DFT-HSE06 gives the (101) surface of La4YGa5 (P4/mmm) (7.2 Å film) a calculated E_g of 0.00 eV.
DFT-HSE06 gives a (11-20)-oriented HgMgTe4Zn2 surface (#156) (6.6 Å film) a calculated E_g of 2.57 eV.